Computed values

stannite-type copper manganese tin selenide by optB88-vdW → density of states within about 0.2 eV of the Fermi level 0.141 states/eV per atom, spin polarisation near the Fermi level 17.00 %, largest spin moment on one atom 4.110 μB
L12 titanium trialuminide (Pm-3m, #221), applied [110]–[001] shear of +1.5% by TM → density of states within about 0.2 eV of the Fermi level 0.579 states/eV per atom, mean Fermi velocity 5.203 10⁵ m/s, energy relative to the unstrained cell 1.059 meV/atom, shear stress 1.456 GPa
hexagonal CuMgAs (P63mc, #186) by r2SCAN meta-GGA → density of states within about 0.2 eV of the Fermi level 0.062 states/eV per atom
Zr2Cu2GaAl (P-6m2), on the lattice of Zr2Pt2GaAl by LAK → density of states within about 0.2 eV of the Fermi level 0.668 states/eV per atom